Calculated properties

Crystal  Symmetry  System  Method  Remark  Result
LiFeSn2O6 (001)  C2/c  11.0 Å thin film  r2SCAN+rVV10  not the ground state  CBM depth below vacuum 5.54 eV
MgScCuZn (110)  F-43m  9.0 Å thin film  DFT (r2SCAN)  doubtful  density of states within about 0.2 eV of the Fermi energy 0.501 states/eV per atom
IrNi4  -  (100)-cut slab, parent-cubic {310} orientation, thickness of about 8 Å, with replacement of the outermost nickel by iron  DFT (PBEsol)  -  mean nearest-neighbour distance 2.430 Å; thickness d from the bottommost to the topmost atom 7.607 Å; nearest-neighbour separation between a substitutional atom and the host film 2.363 Å
Sn2Ge2SeTe3  Cm  -  revPBE0  doubtful  calculated energy band gap 1.09 eV